{"compound": "Sc2V2O7", "space_group": "#227", "method": "r2SCAN+U", "net magnetic moment μ [Bohr magnetons per atom]": 0.18}
{"compound": "Sr2Zn3O5", "space_group": "Immm", "method": "r²SCAN", "remark": "has imaginary modes; without LO-TO splitting", "highest phonon wavenumber at q = 0 (without LO–TO splitting) [cm^-1]": 610}
{"compound": "Fe3Ge", "space_group": "Pm-3m", "method": "PBEsol", "current-weighted electron mean free path at room temperature [nm]": 13, "current spin polarization (majority spin positive) [%]": 37}
{"compound": "BaTb2O4", "space_group": "Pnma", "method": "r²SCAN", "V/N [Å3/atom]": 15.8}
{"compound": "AlGeTe", "space_group": "#166", "method": "r2SCAN+rVV10", "Al root mean square displacement (1D RMSD) at 298 K [Å]": 0.118, "Ge root mean square displacement (1D RMSD) at 298 K [Å]": 0.111, "Te root mean square displacement (1D RMSD) at 298 K [Å]": 0.116}
{"compound": "LaY5In6", "space_group": "#71", "method": "r²SCAN", "TCR at room temperature [% per K]": 0.34, "77 K resistivity [μΩ·cm]": 8.1, "lowest 8 nm nanowire resistivity among the three axes at room temperature [μΩ·cm]": 59, "current-weighted electron mean free path at room temperature [nm]": 7.4, "transport relaxation time τtr (Drude model, 300 K) [fs]": 11, "electronic heat conductivity λe at room temperature by the Wiedemann–Franz–Lorenz law [W/(m K)]": 19}
{"compound": "Sr2SnSe3F2", "space_group": "#62", "method": "r²SCAN", "Sr root mean square displacement (1D RMSD) at 0 K [Å]": 0.044, "Sn root mean square displacement (1D RMSD) at 0 K [Å]": 0.039, "Se root mean square displacement (1D RMSD) at 0 K [Å]": 0.047, "F root mean square displacement (1D RMSD) at 0 K [Å]": 0.066}
{"compound": "Sr3Sc4O9", "space_group": "#146", "system": "mobile holes (h⁺)", "method": "HSE06 with spin–orbit coupling", "remark": "The holes are so heavy that they may hop rather than move in bands, which the calculation assumes", "S (300 K, doping 1e+18 cm⁻³) [μV/K]": 756, "S (300 K, doping 1e+19 cm⁻³) [μV/K]": 558, "S (300 K, doping 1e+20 cm⁻³) [μV/K]": 363, "S (300 K, doping 1e+21 cm⁻³) [μV/K]": 182}